DFT results

[harmonic transition-state theory on rev-vdW-DF2] decomposition of surface-bound Zn(C₂H₅)₂F to surface-bound Zn(C₂H₅)₂ and fluorine adatom on Mo(110) (remark: this method missed its lab check on barriers; the path may not begin at the reactant's pose; no saddle was found on the path): log10 of the reverse reaction rate per site in s⁻¹ at unit coverages and 300 °C = 11.5
[harmonic transition-state theory on RPBE//rev-vdW-DF2] the reaction SiBr3I* → SiBr3* + I* on Si-terminated tetragonal MoSi2(112): log10 of the reverse reaction rate per site in s⁻¹ at unit coverages and 300 °C = -4.6, log10 of the reaction probability per incident gas molecule at 300 °C = -10.4
[harmonic transition-state theory on r²SCAN+rVV10//rev-vdW-DF2] SiI₃OC(CH₃)(CHC(CH₃)(O))* → acac* + SiI₃* on the Si-terminated PtSi(011) surface (b < a < c), acac: acetylacetonate (remark: the same calculation in rev-vdW-DF2 missed its lab check on barriers; a pose with a barely broken bond is lower; only an estimate, as no saddle converged): log10 of the reverse reaction rate per site in s⁻¹ at unit coverages and 300 °C = -1.6
[harmonic transition-state theory on r²SCAN+rVV10//rev-vdW-DF2] the reaction CH3* → CH2* + H* on Al-terminated RuAl(100) precovered with 7.4 CH3 per nm², 1.07 nm² cell (remark: the same calculation in rev-vdW-DF2 missed its lab check on clean surfaces' barriers): log10 of the reverse reaction rate per site in s⁻¹ at unit coverages and 300 °C = 1.8
[harmonic transition-state theory on optB88-vdW//rev-vdW-DF2] CO* → C* + O* on the Si-terminated (101̄2) surface of NbSi₂ (remark: the same calculation in rev-vdW-DF2 missed its lab check on barriers; the surface itself rearranges): log10 of the reverse reaction rate per site in s⁻¹ at unit coverages and 300 °C = -6.0
[harmonic transition-state theory on optB88-vdW//rev-vdW-DF2] surface reaction NH₂_ads + O_ads → NH_ads + OH_ads on Si-terminated CoSi₂(111) (remark: the same calculation in rev-vdW-DF2 missed its lab check on barriers): log10 of the reverse reaction rate per site in s⁻¹ at unit coverages and 300 °C = 13.0
[harmonic transition-state theory on RPBE//rev-vdW-DF2] decomposition AlH₂Br* → AlHBr* + H* over Al-terminated γ-TiAl(110): log10 of the reverse reaction rate per site in s⁻¹ at unit coverages and 300 °C = 9.0, log10 of the reaction probability per incident gas molecule at 300 °C = 0.0
[harmonic transition-state theory on r²SCAN+rVV10//rev-vdW-DF2] surface step BBB(ads) → B2(ads) + B(ads) on CsCl-structured RuSi(110) with mixed Ru/Si termination (remark: the same calculation in rev-vdW-DF2 missed its lab check on barriers; the saddle has no imaginary mode on a rigid slab; the surface itself rearranges): log10 of the reverse reaction rate per site in s⁻¹ at unit coverages and 300 °C = 4.4
[harmonic transition-state theory on r²SCAN+rVV10//rev-vdW-DF2] the reaction Si3H8* → SiH3SiH2* + SiH3* on Si-terminated ZrSi2(021) (axes c < a < b) (remark: the same calculation in rev-vdW-DF2 missed its lab check on barriers; the saddle is mainly another motion than the bond's breaking): log10 of the reverse reaction rate per site in s⁻¹ at unit coverages and 300 °C = -4.3, log10 of the reaction probability per incident gas molecule at 300 °C = -0.2
[harmonic transition-state theory on rev-vdW-DF2] reaction CO* → C* + O* on Al-terminated θ-CuAl2(001) precovered with 10.9 O per nm², 1.46 nm² cell (remark: this method missed its lab check on clean surfaces' barriers; the surface itself rearranges; the layer rearranges into a higher form than its reference, and a lower one may exist; the layer has a lower arrangement that the search missed; the saddle has no imaginary mode on a rigid slab; may include a further rebuilding of the surface; the saddle is mainly another motion than the bond's breaking): log10 of the reverse reaction rate per site in s⁻¹ at unit coverages and 300 °C = -15.0
[harmonic transition-state theory on RPBE//rev-vdW-DF2] the reaction Mo(NH2)I3* → Mo(NH2)I2* + I* on Mo/N-terminated β-Mo2N(001) (remark: the program warned about an electronic state; further bonds break past the saddle): log10 of the reverse reaction rate per site in s⁻¹ at unit coverages and 300 °C = 8.4
[harmonic transition-state theory on rev-vdW-DF2] CH* → C* + H* on Al/Co-terminated CoAl(110) (remark: this method missed its lab check on barriers; a lower minimum than the products' lies just after the saddle): log10 of the reverse reaction rate per site in s⁻¹ at unit coverages and 300 °C = 5.3
[harmonic transition-state theory on rev-vdW-DF2] reaction chain-C6* → 2 CCC* on Si-terminated tetragonal WSi2(112), chain-C6: a chain of bare carbon atoms (remark: this method missed its lab check on barriers; the surface itself rearranges): log10 of the reverse reaction rate per site in s⁻¹ at unit coverages and 300 °C = -3.7
[harmonic transition-state theory on optB88-vdW//rev-vdW-DF2] Ir(CH₂CHCH₂)(CO)₃ + H → Ir(CO)₃ + CH₃CHCH₂ reaction with all species adsorbed on Ir(111) (remark: the same calculation in rev-vdW-DF2 missed its lab check on barriers; the saddle is only one stage's, and another may be higher; a lower path, on which other bonds change too, may exist; the barrier may be far too high, as the path may not begin at the reactant's lowest pose; DFT didn't follow the whole path): log10 of the reverse reaction rate per site in s⁻¹ at unit coverages and 300 °C = -2.8
[harmonic transition-state theory on RPBE//rev-vdW-DF2] Cl atom transfer from adsorbed Ti(CH₃)Cl₂ to the Si-terminated C54-TiSi₂(111) surface, leaving Ti(CH₃)Cl*: log10 of the reverse reaction rate per site in s⁻¹ at unit coverages and 300 °C = 9.4
[harmonic transition-state theory on r²SCAN+rVV10//rev-vdW-DF2] surface reaction H₂O_ads + Cl_ads → HCl_ads + OH_ads on Al-terminated Al₃Ti(110) (remark: the same calculation in rev-vdW-DF2 missed its lab check on barriers): log10 of the reverse reaction rate per site in s⁻¹ at unit coverages and 300 °C = 9.9